First-principles data

r2SCAN meta-GGA predicts that orthorhombic Ga2AlN2P (space group Imm2) has an E_form of -0.65 eV/atom.